{"compound": "Au", "space_group": "Fm-3m", "method": "PBEsol", "a-axis length [Å]": 4.081, "D_calc [g/cm^3]": 19.25, "average distance from each atom to its closest neighbor [Å]": 2.885, "Au–neighbour distance averaged over the 12 closest atoms [Å]": 2.885, "experiment": "a = 4.07 Å (fcc, 298 K), density = 19.32 g/cm³ (ccp, 293 K)"}
{"compound": "RhYAs", "space_group": "I41md", "method": "r2SCAN", "density of states within about 0.4 eV of the Fermi energy [states/eV per atom]": 0.461}